{"formula": "ZrOTe", "sg": "No. 129", "xc": "r2SCAN+rVV10", "bulk modulus K [GPa]": 56}